DFT results

Q: What does transition-state theory on optB88-vdW//r2SCAN+rVV10 (no better than guessing on published processes) give for the initial uptake of Mo(CO)6 after the inhibitor N,N-dimethylaniline (100 Pa; a full layer wherever it stays) on bare W(110) vs. amorphous Si₃N₄ (4.3 nm⁻² NH₂, 4.3 nm⁻² NH) (partial pressure of the precursor: 10 Pa) (remark: r2SCAN+rVV10 missed its lab check on sticking probabilities; first steps on ideal surfaces, not a film's selectivity; one patch of a glass that a learned potential made; the slab has a lower form; this approach missed its lab check on selectivity; uptake on W(110) may be too low)?
A: The log10 of the uptake rate on W(110) over that on Si3N4 (150 °C) is 4.8, the log10 of the uptake rate on W(110) over that on Si3N4 (250 °C) is 3.4 and the log10 of the uptake rate on W(110) over that on Si3N4 (350 °C) is 2.5.